Simulation summary

[DFT-PBEsol] Mg₅O₆Zn (space group P3̄m1), ε_biax = +0.75% in the (0001) plane: energy relative to the unstrained cell = 1.114 meV/atom, mean in-plane stress, positive in tension = 2.793 GPa
[DFT-PBEsol] TiIr2In (space group I4/mmm): volume = 15.4 Å³ per atom
[DFT-PBEsol] AlN₃PSb₃ (space group P3m1) (remark: doubtful: the cell is unstable against strain in DFT): elastic constant C11 = 111.2 GPa, elastic constant C12 = 119.1 GPa, elastic constant C13 = 54.80 GPa, elastic constant C33 = 128.2 GPa, elastic constant C44 = 17.23 GPa
[DFT-PBEsol] Ga₆InP₇ (space group R3m), +2% (0001) biaxial strain, out-of-plane dimension fixed: energy relative to the unstrained cell = 9.957 meV/atom, mean in-plane stress, positive in tension = 3.658 GPa
[vdW-DF-cx] CdCuSr₂ (space group R3m): calculated band gap = 0.00 eV
[PET-MAD-S 1.6 (machine-learned potential)] Cu₂S₂SiTe₂Zn (space group C2), ε_biax = +0.75% in the (001) plane (remark: without LO-TO splitting): highest zone-center phonon = 435 cm⁻¹
[HSE12s] S₂V₃ (space group I4/mmm), at 3 gigapascals: density of states within about 0.2 eV of the Fermi level = 0.553 states/eV per atom
[DFT-PBEsol] BaPtSe (space group P63/mmc), on the lattice of BaPtTe: calculated band gap = 0.00 eV
[DFT-PBEsol] Sb₂Sc₃Se (space group Immm): bulk modulus = 77 GPa
[PET-OMAD-S (machine-learned potential)] ordered Ba₀.₅Ca₀.₅ZnPb (space group P3̄m1): volume = 27.6 Å³ per atom
[HSEsol] ordered Si₀.₅Ge₀.₃₇₅Sn₀.₁₂₅ (space group Cm), ε_biax = -2% in the (001) plane (remark: doubtful): calculated smallest direct gap = 0.736 eV
[r2SCAN-L] CIrV₂ (space group R3m): volume = 11.5 Å³ per atom
[vdW-DF] FNS (space group P4̄2₁c): volume = 15.0 Å³ per atom
[B1WC] GeNa₂PbSe₂Te₂ (space group Fmm2) (remark: doubtful: it includes the strain energy of another functional's geometry): energy of mixing from Na2PbGeSe4 and Na2PbGeTe4 in the Cm structure = 1.467 meV/atom
[DFT-PBEsol] BiCs₂Mg₂P (space group P4mm) (remark: doubtful: two programs disagree under PBEsol): electron effective mass = 0.20 electron masses
[r2SCAN+SOC] SZr₂ (space group P6₃/mmc), +0.75% strain applied along the [0001] axis: density of states within about 0.2 eV of the Fermi level = 0.408 states/eV per atom, energy relative to the unstrained cell = 0.834 meV/atom, uniaxial stress, positive in tension = 1.630 GPa